Simulation summary

| Formula | Method | d_min(C–Cu), adsorbate C to surface Cu [Å] | Longest C-H bond length in the adsorbate [Å] | d(C–C) in the adsorbate [Å] |
|---|---|---|---|---|
| C2H5* on Cu(111) | rev-vdW-DF2 | 2.10 | 1.11 | 1.53 |